Calculated properties

Compound, Theory, Remark, log10 of an upper bound on the high-pressure rate constant in s⁻¹ at 200 °C, log10 of an upper bound on the high-pressure rate constant in s⁻¹ at 300 °C, log10 of an upper bound on the high-pressure rate constant in s⁻¹ at 400 °C
the gas-phase reaction [InH3]2 → 2 InH3, a collision-limit estimate on ωB97M-V//PBE0-D3(BJ), not checked against measurements, 6.4, 8.1, 9.3